Simulation summary

Calculations on the etch step (*O)3Si(OCH3) + HCl(g) → (*O)3SiCl + CH3OH(g) (HCl replacing OCH3) on α-cristobalite SiO2(101) with 4.9 single silanols per nm² (1.63 nm² cell) with HSE06-D3(BJ)//r2SCAN+rVV10 (remark: r2SCAN+rVV10 missed its lab check on barriers) yield an energy barrier from the adsorbed reactants to the transition state of 1.27 eV, a ΔE_TS vs. isolated reactants of 0.79 eV and a reverse barrier height measured from the adsorbed product state of 0.90 eV.